At the DFT (r2SCAN) level, HfLuCN (space group #160) shows a volume per atom of 12.9 Å3/atom.